Simulation summary

## a-SiO2 with 4.1 F atoms/nm², etch step (*O)2SiF2 + CF4(g) → (*O)SiF3 + *OCF3 (CF4 breaking the Si-O back bond; once the site has reacted with 1 HF), fourfold-coordinated Si, initially 1.56/1.57 Å from its F neighbors and 1.60/1.60 Å from its O neighbors, 1.60 Å bond dissociates, 1.45 nm² simulation cell
HSE06-D3(BJ)//r2SCAN+rVV10 results
remark: r2SCAN+rVV10 missed its lab check on barriers; one patch of a glass that a learned potential made; one site of one small amorphous model; the surface is metastable, as it has a lower form
Ea (from the adsorbed state): 3.43 eV
E(TS) − E(separated reactants): 3.24 eV
Ea,rev: 3.40 eV
overall Ea (max. rise from any state to a later state): 3.43 eV

## Ge(100)-(2×1), with one H on each dimer atom, etch step (*Ge)2(*GeH)Ge• + HCl(g) → (*Ge)2(*GeH)GeCl + H(g) (the dangling bond taking Cl from HCl), 1.28 nm² cell
HSE06-D3(BJ)//r2SCAN+rVV10 with a CCSD(T) cluster correction results
remark: this method missed its lab check on barriers; semilocal DFT tends to lower or remove radicals' barriers
Ea (from the adsorbed state): 1.28 eV
E(TS) − E(separated reactants): 1.08 eV
backward activation energy Ea,b (adsorbed products as reference): 0.23 eV
effective barrier (largest energy rise from an earlier to a later state along the pathway, including desorption): 1.28 eV